Calculated properties

rev-vdW-DF2 predicts that the reaction 2 Pt(s) + SiH(CH3)3(g) → Pt2Si(s) + 1/2 C(s) + 5/2 CH4(g) (remark: not checked against measurements) has a reaction energy (electronic) of -2.43 eV, a reaction free energy ΔG(T = 200 °C, pi = 1 bar for each gas) of -3.15 eV, a reaction free energy ΔG(T = 300 °C, pi = 1 bar for each gas) of -3.29 eV and a reaction free energy ΔG(T = 400 °C, pi = 1 bar for each gas) of -3.44 eV.
DD-r2SCAN predicts that the Si-vacancy pair (Si_As–V_B) in cubic AsB (F-43m, #216) (lowest-energy structure taken separately for each charge) (remark: not checked against measurements) has an algebraically smallest eigenvalue of Pij, the elastic dipole tensor, in the 0 charge state (positive if the crystal expands) of -5.2 eV, a median of the three elastic dipole tensor eigenvalues for the defect with charge 0 (positive when the crystal tends to expand) of 0.2 eV and a highest principal component of the elastic dipole tensor, P_max (charge state 0, positive for expansion of the host) of 0.2 eV.
PBEsol on HSE06 geometries gives the Si-Zn pair (Si_Ga–Zn_Ga) in monoclinic Ga2O3 (charge +1, spin 1/2, on the Ga site with 4 O at a mean 1.84 Å and the Ga site with 4 O at a mean 1.84 Å, about C1 symmetry, nucleus: Ga with 4 O at 1.81 to 1.91 Å, 1.91 Å from the atom with the most spin) (remark: the isotropic part lacks core polarization) an A_iso(⁶⁹Ga) of -55.1 MHz and a dipolar hyperfine coupling T(⁶⁹Ga) (A∥ = A_iso + 2T) of -1.16 MHz.
HSE06-D3(BJ)//r2SCAN+rVV10 gives the etch reaction ZrF4(s) + 4 iPrOH(g) → Zr(OiPr)4(g) + 4 HF(g) of bulk ZrF4 crystal (C2/c) (remark: only r2SCAN+rVV10 has a lab check's verdict) a ΔE_overall per atom removed of 3.85 eV.
r2SCAN+rVV10//rev-vdW-DF2 predicts that the surface reaction NH3(ads) → NH2(ads) + H(ads) on Mo(110) precovered with 2.3 ethylcyclopentadienyl groups per nm² (slab cell with a surface area of 1.75 nm²) (remark: the same calculation in rev-vdW-DF2 missed its lab check on clean surfaces' barriers; the clean surface's cell may differ in width) has an ETS(covered) − ETS(clean), both relative to the gas phase of 0.42 eV.
r2SCAN+rVV10//rev-vdW-DF2 predicts that Co(EtCp)2 adsorbed on Si-terminated CoSi2(111) precovered with 4.0 CH3 per nm² (slab cell with a surface area of 1.49 nm²) (remark: the same calculation in rev-vdW-DF2 missed its lab check on clean surfaces; includes a transfer of charge that depends on the cell, and is probably overstated) has an adsorption energy E_ads (negative = bound) of -1.04 eV and a shift in adsorption energy vs. the clean surface (positive if weaker) of 0.92 eV.
HSE06 gives a near-interface Si dangling bond (three Si–C back bonds) in polar-face 4H-SiC/SiO2 after Br addition (depth 0.8 Å in the 4H-SiC, SiO2 on Si-face (0001), interface 1) (remark: one site in one model; the site was built around H, so may be tight; a lower structure may be missing; its depth differs with its charge; not checked against measurements) a ΔE_pass (molecular Br2 reference, EF at 4H-SiC midgap, negative if exothermic) of -0.46 eV and a reaction energy for defect + HBr → passivated defect + 1/2 H2 (negative if exothermic), Fermi level at midgap of 4H-SiC of 0.08 eV.
DLPNO-CCSD(T)/CBS//B3LYP-D4 plus ωB97M-V/SMD solvation gives the aqueous oxidation of the Si-Si bond of SiH3-SiH3 (a cluster model of silicon) by H2O2 with HCl (nonconcerted oxidation, 3 additional explicit H₂O, 1 M preformed etchant complex) (remark: this method missed its lab check; in ωB97M-V/SMD it lies below a neighboring minimum, so is no barrier from that side) a ΔG(isolated reactants → TS2) at 25 °C (Si-O forms while Si-Si and O-O break in TS2) of 137.3 kJ/mol.